Calculated properties

Calculations on a Ru-for-Si substitution in 4H-SiC (4H polytype, charge -1, spin 1/2, on the hexagonal site of Si, about Cs symmetry, nucleus: Ru with 4 C at 2.00 to 2.07 Å, part of the defect and with the most spin) with DFT-HSE06 (remark: transition-metal guests' couplings missed their lab check; the orbital term is left out, and may be large) yield a principal ¹⁰¹Ru hyperfine coupling constant of smallest magnitude of -35.1 MHz, a ¹⁰¹Ru A-tensor eigenvalue with the second-largest absolute value of 48.0 MHz, a principal ¹⁰¹Ru hyperfine coupling constant (largest in magnitude) of 59.4 MHz and an A_iso,cp(¹⁰¹Ru) of 10.1 MHz.